Ga2Al4P5As (space group Cm, No. 8) was studied in LDA (remark: doubtful: it includes the strain energy of another functional's geometry), where its formation enthalpy equals -0.52 eV atom⁻¹. Within WC, W3CrMn8 (space group P3m1, No. 156) (remark: doubtful: it includes the strain energy of another functional's geometry) is found to have a formation enthalpy of -0.09 eV atom⁻¹. C4H7N3S2 (space group P2_1/c, No. 14) was studied in rVV10, where its formation enthalpy equals -0.02 eV atom⁻¹. Within PBEsol, CaMnSb2 (space group P4/nmm) is found to have a formation enthalpy of -0.46 eV atom⁻¹. Within HSE06, La2OsIrSi4 (space group Amm2, No. 38) (remark: doubtful: it includes the strain energy of another functional's geometry) is found to have a formation enthalpy of -0.96 eV atom⁻¹. C14 Laves phase TiCr2 was studied in HSE06, where its formation enthalpy equals 0.64 eV atom⁻¹. Within vdW-DF, BaIrAlO6 (space group P-31c, No. 163) (remark: doubtful: it includes the strain energy of another functional's geometry) is found to have a formation enthalpy of -1.97 eV atom⁻¹. RbZnBi (space group P4/nmm, No. 129) was studied in PET-MAD-S 1.6 (machine-learned potential), where its formation enthalpy equals -0.36 eV atom⁻¹. Within PET-OMat-S (machine-learned potential), Ni2CuSn4 (space group R-3m, No. 166) is found to have a formation enthalpy of -0.16 eV atom⁻¹. Within SevenNet-0 (machine-learned potential), MnWC2 (space group P6_3/mmc, No. 194) is found to have a formation enthalpy of 0.09 eV atom⁻¹. PtVMoSe6 (space group Cm) was studied in HSE06 (remark: doubtful: it includes the strain energy of another functional's geometry), where its formation enthalpy equals -0.58 eV atom⁻¹. Rb2KCu3Bi2 (space group R-3m, No. 166) was studied in PBEsol, where its formation enthalpy equals -0.04 eV atom⁻¹. Within r2SCAN+rVV10, TlPdF3 (space group Pm-3m) is found to have a formation enthalpy of -1.62 eV atom⁻¹. Mo4Pd3Pt (space group Fmm2, No. 42) was studied in AM05 (remark: doubtful: it includes the strain energy of another functional's geometry), where its formation enthalpy equals -0.12 eV atom⁻¹. Sc3Sb2Te (space group P-3m1, No. 164) was studied in AM05 (remark: doubtful: it includes the strain energy of another functional's geometry), where its formation enthalpy equals -1.04 eV atom⁻¹. MgInSnAs (space group P4mm, No. 99) was studied in PBEsol, where its formation enthalpy equals -0.10 eV atom⁻¹. HfNbS4 (space group P2/m, No. 10) was studied in rVV10, where its formation enthalpy equals -1.38 eV atom⁻¹. B2 VRu (space group Pm-3m) was studied in TM (remark: doubtful: it includes the strain energy of another functional's geometry), where its formation enthalpy equals -0.24 eV atom⁻¹. Within HSE06, TaMo2N3 (space group R32, No. 155) is found to have a formation enthalpy of -0.60 eV atom⁻¹. Within MS2, Sc2InS (space group R-3m) (remark: doubtful: it includes the strain energy of another functional's geometry) is found to have a formation enthalpy of -1.26 eV atom⁻¹. Ta7Mo (space group Pmmm, No. 47) was studied in MACE-MPA-0 (machine-learned potential), where its formation enthalpy equals -0.04 eV atom⁻¹. Within r2SCAN, YLu2Ag3 (space group P4/mmm, No. 123) is found to have a formation enthalpy of -0.33 eV atom⁻¹. Hf5ZrSe3 (space group R3, No. 146) was studied in MS-B86bl, where its formation enthalpy equals -0.74 eV atom⁻¹. Within SevenNet-0 (machine-learned potential), Pb2LiCuS2F2 (space group P-4m2, No. 115) is found to have a formation enthalpy of -1.27 eV atom⁻¹. Within TM, In2Zn2O5 (space group P-3m1) (remark: doubtful: it includes the strain energy of another functional's geometry) is found to have a formation enthalpy of -1.43 eV atom⁻¹. Within rev-vdW-DF2, ordered Hf0.75Zr0.25S2 (space group R-3m, No. 166) is found to have a formation enthalpy of -1.72 eV atom⁻¹. Within r2SCAN+rVV10, KZnBi (space group P4/nmm, No. 129) (remark: doubtful: it includes the strain energy of another functional's geometry) is found to have a formation enthalpy of -0.34 eV atom⁻¹. Within RPA@r2SCAN, LiTiIrSn (space group F-43m, No. 216) (remark: doubtful: it includes the strain energy of another functional's geometry) is found to have a formation enthalpy of -0.74 eV atom⁻¹. Within optB88-vdW, In2NP (space group Cm, No. 8) (remark: doubtful: it includes the strain energy of another functional's geometry) is found to have a formation enthalpy of -0.02 eV atom⁻¹. HfNb4N5 (space group C2/m) was studied in PBEsol, where its formation enthalpy equals -1.38 eV atom⁻¹. Within HSE06, SrNS4 (space group P-1) (remark: doubtful: it includes the strain energy of another functional's geometry) is found to have a formation enthalpy of -0.42 eV atom⁻¹. Within PBEsol, Al5PAs3Sb (space group Imm2, No. 44) is found to have a formation enthalpy of -0.38 eV atom⁻¹.